Simulation summary

## Sc3S2 (space group R-3m, No. 166), neutral argon at an interstitial site (Ar_{i}), scandium-rich, 35 atoms/cell
PET-OMat-S (machine-learned potential) results
formation energy E_f: 0.98 eV